| crystal | symmetry | case | functional | remark | result |
|---|---|---|---|---|---|
| the gas-phase abstraction Ti(N(CH3)2)2Cl2 + CH3 → Ti(CH3NCH2)(N(CH3)2)Cl2 + CH4 | - | - | ωB97M-V//ωB97X-D3(BJ) | - | Eckart tunneling coefficient of the highest-lying transition state at 100 °C 5.8; Eckart tunneling coefficient of the highest-lying transition state at 200 °C 2.8; Eckart tunneling coefficient of the highest-lying transition state at 300 °C 2; Eckart tunneling coefficient of the highest-lying transition state at 400 °C 1.6 |
| monoclinic HfO2 | P21/c | Mg on Hf's site next to W on Hf's site, charge +1, spin 1/2, about C1 symmetry, nucleus: W with 7 O at 1.80 to 2.24 Å, part of the defect, 3.7 Å from the atom with the most spin | HSE | transition-metal guests' couplings missed their lab check; this charge is never the stable one; the PAW potential made test molecules' isotropic parts too large; the isotropic part lacks core polarization; in a test radical the isotropic part was over 25% off the all-electron value | ¹⁸³W hyperfine tensor principal value of smallest magnitude -0.10 MHz; principal ¹⁸³W hyperfine coupling constant (second largest in magnitude) -0.17 MHz; ¹⁸³W principal hyperfine coupling constant of largest magnitude -0.22 MHz |